DFT results

VNiIrPt (Pmmm) | MS-B86bl | formation energy: -0.44 eV per atom
rhombohedral NaN<sub>3</sub> | DFT (LDA) | formation energy: -0.32 eV per atom [observed: formation enthalpy 21.7 kJ/mol (298.15 K)]
YCuOSe (P4/nmm, tetragonal) | N12 | formation energy: -1.95 eV per atom
TiSiO<sub>4</sub> (Cmmm, orthorhombic) | hybrid DFT (HSE06) (remark: doubtful: it includes the strain energy of another functional's geometry) | formation energy: -2.95 eV per atom
YAlCO (P6<sub>3</sub>mc, hexagonal) | DFT-PBEsol | formation energy: -1.69 eV per atom
BePbSn<sub>2</sub>Te<sub>4</sub> (P2/m, monoclinic) | DFT (r2SCAN) | formation energy: -0.13 eV per atom
HfSi<sub>2</sub>C<sub>3</sub> (Imm2, orthorhombic) | SCAN+rVV10 | formation energy: -0.20 eV per atom
Ir3Ru3MoTa (P-6m2) | PET-OMAD-S (machine-learned potential) | formation energy: -0.36 eV per atom
VTaP2 (Imm2) | PET-MAD-S 1.6 (machine-learned potential) | formation energy: -0.94 eV per atom
GdSF (P4/nmm, tetragonal) | hybrid DFT (HSE06) | formation energy: -3.18 eV per atom
In3AlAsSb3 (Amm2) | rVV10 | formation energy: -0.13 eV per atom
NiAu<sub>2</sub>Zn (Pmmm, orthorhombic) | DFT (LDA) (remark: doubtful: it includes the strain energy of another functional's geometry) | formation energy: -0.08 eV per atom
SrP<sub>6</sub> (Fddd, orthorhombic) | DFT (r2SCAN) | formation energy: -0.18 eV per atom
NaCuC2 (P4/mmm) | DFT-PBEsol | formation energy: 0.43 eV per atom
HfZr<sub>2</sub>S<sub>3</sub>Se<sub>3</sub> (P3m1, trigonal) | rVV10 | formation energy: -1.50 eV per atom
PdNiGaAl (P4mm, tetragonal) | DFT-PBEsol | formation energy: -0.64 eV per atom
MgRuIrSn (F-43m, cubic) | DFT (LDA) | formation energy: -0.27 eV per atom
BeZn<sub>5</sub>Te<sub>6</sub> (P3m1, trigonal) | DFT-PBEsol | formation energy: -0.37 eV per atom
CsRb<sub>2</sub>MnO<sub>4</sub> (I-4, tetragonal) | hybrid DFT (HSE06) | formation energy: -1.49 eV per atom
BaSrO4 (Pmmm), 1 + 1 superlattice | MACE-MPA-0 (machine-learned potential) | formation energy: -2.01 eV per atom
ZnHg<sub>4</sub>Se<sub>4</sub>Te (I-4m2, tetragonal) | DFT (r2SCAN) | formation energy: -0.34 eV per atom
Hf2Ta2C3 (I4/mmm) | r2SCAN+SOC | formation energy: -0.79 eV per atom
Mg<sub>2</sub>AlSn (I4/mmm, tetragonal) | DFT (r2SCAN) | formation energy: -0.03 eV per atom
AgSnSb<sub>2</sub> (Cmmm, orthorhombic) | PET-MAD-S 1.6 (machine-learned potential) | formation energy: 0.15 eV per atom
LiBSnO<sub>4</sub> (I-4, tetragonal) | LAK (remark: doubtful: it includes the strain energy of another functional's geometry) | formation energy: -2.20 eV per atom
IrTaO4 (I41md) | DFT (r2SCAN) | formation energy: -2.06 eV per atom
In<sub>4</sub>AlP<sub>5</sub> (R3m, rhombohedral) | DFT-PBEsol | formation energy: -0.26 eV per atom
Rb<sub>2</sub>AuCuS<sub>2</sub> (C2/m, monoclinic) | hybrid DFT (HSE06) | formation energy: -0.85 eV per atom
Ga<sub>2</sub>Al<sub>2</sub>PAs<sub>3</sub> (P3m1, trigonal) | PET-MAD-S 1.6 (machine-learned potential) | formation energy: -0.54 eV per atom
AgSbSn<sub>2</sub> (P4/mmm, tetragonal) | DFT (r2SCAN) | formation energy: 0.25 eV per atom
Mg<sub>2</sub>CdZn<sub>3</sub>O<sub>6</sub> (P3m1, trigonal) | hybrid DFT (HSE06) | formation energy: -1.79 eV per atom
InAl<sub>5</sub>P<sub>4</sub>Bi<sub>2</sub> (P3m1, trigonal) | DFT (LDA) | formation energy: -0.26 eV per atom